Simulation summary

Crystal  Symmetry  Method  Debye temperature derived from elastic moduli [K]
GaI4In2Na  P2/m  PBEsol  130.1
C5Ge3  P1  r2SCAN  610.5
HfO8PbSr4  P2/m  CAM-B3LYP  393.3
AlO6Pb2Ta  P4/mmm  PBEsol  481.8
CsKRbLaI6  R3  PBEsol  69.40
At3KNa2  P-3m1  PBEsol  114.1
As3CsMg4  P4/mmm  PBEsol  256.1
CGaHf2  R-3m  HSE06  390.4
CuIr2Ru  P4/mmm  PBEsol  441.1
Ag2H6LiRh  P-3m1  LDA  179.9
Cd2O6SbY  R3  HISS  477.4
ordered CdGe0.5Si0.5P2  I-4  PBEsol  356.1